crystal  symmetry  system  method  remark  E_surf [J/m^2]
K₂CsAt₃(101̄0) surface  P3̄m1, No. 164  4.5 Å thin film  DFT-LDA  doubtful: it includes the strain energy of another functional's geometry  0.23
AlIn₂NAs₂(112̄0) surface  P3m1, No. 156  3.9 Å thin film  r²SCAN  -  0.45
In4GaP5  I-4  (100) surface, 9.1 Å film  optB88-vdW  doubtful: it includes the strain energy of another functional's geometry  0.94
Zn₆CuPtBa₂(112̄0) surface  R3̄m, No. 166  9.9 Å thin film  r²SCAN  -  0.85
CrInScF₆(100) surface  C2, No. 5  5.8 Å thin film  r2SCAN+rVV10  doubtful: it includes the strain energy of another functional's geometry  0.23
CdCs₂GeTe₄(100) surface  I4̄2m, No. 121  9.0 Å thin film  PET-MAD-S 1.6 (machine-learned potential)  -  0.19
InAg₂(010) surface  Pnma, No. 62  8.4 Å thin film  optPBE-vdW  doubtful: it includes the strain energy of another functional's geometry  0.71
GaCd₂AgSe₄(100) surface  I4̄2m, No. 121  12.0 Å thin film  MACE-MPA-0 (machine-learned potential)  -  0.46
YMn4Si2  Cmmm  (100) surface, 9.6 Å film  HSE  doubtful: it includes the strain energy of another functional's geometry  2.62
Nb2Te3  C2/m  (010) surface, 7.3 Å film  PET-OMAD-S (machine-learned potential)  -  0.87
Zn₄NiMg₅(110) surface  P4/mmm, No. 123  6.7 Å thin film  WC  doubtful: it includes the strain energy of another functional's geometry  1.16
Pt₃RhV₂(110) surface  Pmm2, No. 25  4.4 Å thin film  HISS  doubtful: it includes the strain energy of another functional's geometry  2.09
ordered Mg₀.₅Zn₀.₅Ag(110) surface  Fm3̄m, No. 225  4.5 Å thin film  HSE  doubtful: it includes the strain energy of another functional's geometry  0.83
Ni₃Pd₂(101̄1) surface  R3̄m, No. 166  6.8 Å thin film  vdW-DF2  doubtful: it includes the strain energy of another functional's geometry  1.16
In₃Te(110) surface  P4/mmm, No. 123  8.3 Å thin film  HSE03  doubtful: it includes the strain energy of another functional's geometry  0.26
LaSrTeSe(112̄0) surface  R3m, No. 160  11.0 Å thin film  PET-OMat-S (machine-learned potential)  -  0.62
CaCoSi  P4/nmm  (100) surface, 9.7 Å film  DFT-LDA  doubtful: it includes the strain energy of another functional's geometry  1.49
Ga₃PtNb₂(101̄0) surface  P6₃/mmc, No. 194  13.4 Å thin film  GGA-PBEsol  -  1.83
InTl₄Br₅(100) surface  I4/m, No. 87  15.5 Å thin film  vdW-DF3-opt1  doubtful: it includes the strain energy of another functional's geometry  0.20
TiMoAl2  Imm2  (100) surface, 12.2 Å film  HSEsol  doubtful: it includes the strain energy of another functional's geometry  2.38
ZnFe(110) surface  P4/mmm, No. 123  10.7 Å thin film  PET-OMat-S (machine-learned potential)  -  1.61
Al₄NiRh₅(110) surface  P4/mmm, No. 123  6.3 Å thin film  HSE  doubtful: it includes the strain energy of another functional's geometry  2.06
GaHg₂CsTe₄(001) surface  I222, No. 23  14.1 Å thin film  PBEsol+D3  doubtful: it includes the strain energy of another functional's geometry  0.27
NiNb₂Ge₂(100) surface  C2/m, No. 12  17.1 Å thin film  HSE12s  doubtful: it includes the strain energy of another functional's geometry  2.07